Computed values

Calculations on an interstitial C atom in triclinic ordered Hf$_{0.75}$Zr$_{0.25}$O$_{2}$ [P$\bar{1}$] with the study of a defect (r²SCAN, against HSE06's band edges) yield a ΔH$_{f}$ of the defect at E$_{F}$ = E$_{VBM}$ + E$_{g}$/2 in its most favorable growth limit of 4.55 eV and a midgap interstitial formation energy E$_{form}$ relative to the elemental phase of 4.55 eV.
Calculations on an interstitial Na atom in spinel magnesium orthogermanate with the study of a defect (r²SCAN, against HSE06's band edges, with one trapped carrier's self-interaction removed) yield a ΔH$_{f}$ of the defect at E$_{F}$ = E$_{VBM}$ + E$_{g}$/2 in its most favorable growth limit of 3.71 eV and a midgap interstitial formation energy E$_{form}$ relative to the elemental phase of 2.40 eV.
Calculations on substitutional Te on the Se site in monoclinic Cu$_{2}$In$_{2}$SeS$_{3}$ [C2] with the study of a defect (r²SCAN, against HSE06's band edges) yield a ΔH$_{f}$ of the defect at E$_{F}$ = E$_{VBM}$ + E$_{g}$/2 in its most favorable growth limit of 0.27 eV and a defect formation energy at mid-gap on the lowest-energy site under the most favorable growth conditions of 0.27 eV.
Calculations on an interstitial Cd atom in orthorhombic Ag$_{2}$SnTe$_{2}$S [Cmc2$_{1}$] with the study of a defect (r²SCAN+rVV10, against HSE06's band edges) yield a ΔH$_{f}$ of the defect at E$_{F}$ = E$_{VBM}$ + E$_{g}$/2 in its most favorable growth limit of 1.19 eV and a midgap interstitial formation energy E$_{form}$ relative to the elemental phase of 0.05 eV.
With the study of a defect (r²SCAN, against HSE06's band edges), we obtain for an interstitial Ni atom in tetragonal Ag$_{2}$HgSiTe$_{4}$ [I$\bar{4}$2m] a ΔH$_{f}$ of the defect at E$_{F}$ = E$_{VBM}$ + E$_{g}$/2 in its most favorable growth limit of 1.58 eV and a midgap interstitial formation energy E$_{form}$ relative to the elemental phase of 0.91 eV.
Calculations on P on O's site in ZnO [F-43m] with the study of a defect (r²SCAN, against HSE06's band edges) yield a ΔH$_{f}$ of the defect at E$_{F}$ = E$_{VBM}$ + E$_{g}$/2 in its most favorable growth limit of 2.76 eV.
With the study of a defect (r²SCAN, against HSE06's band edges), we obtain for substitutional Pd on the In site in orthorhombic silver indium sulfide [Pna2$_{1}$] a ΔH$_{f}$ of the defect at E$_{F}$ = E$_{VBM}$ + E$_{g}$/2 in its most favorable growth limit of 1.66 eV.
Calculations on an interstitial F atom in B1 lead sulfide with the study of a defect (r²SCAN+rVV10, against HSE06's band edges) yield a ΔH$_{f}$ of the defect at E$_{F}$ = E$_{VBM}$ + E$_{g}$/2 in its most favorable growth limit of 0.50 eV and a midgap interstitial formation energy E$_{form}$ relative to the elemental phase of -2.71 eV.